Calculated properties

[r2SCAN] Ag at the Σ13 (431)[-111] symmetric tilt grain boundary in bcc Mo, areal solute density 1/1.01 nm⁻² (remark: not checked against measurements): free surface segregation energy E_seg (bulk Mo substitutional reference, most stable site on either fracture surface, exothermic negative) = -2.31 eV